Computed values

Within RPBE//rev-vdW-DF2, the dissociation of adsorbed RuCl(CO)₂ into adsorbed Ru(CO)₂ and Cl on Ru(0001) (remark: this method puts whole depositions too far uphill) is found to have a reaction energy (each species adsorbed separately) of -0.14 eV.

Within rev-vdW-DF2, breakdown of CCCHCHCC already adsorbed on molybdenum (321) into CCHCHCC* and adsorbed C (remark: not checked against measurements) is found to have a reaction energy (each species adsorbed separately) of -0.23 eV.